First-principles data

Q: What does GGA-PBEsol give for Ti4AsN2S [P-6m2]?
A: The resistivity ρ at 300 K is 19.2 μΩ-cm.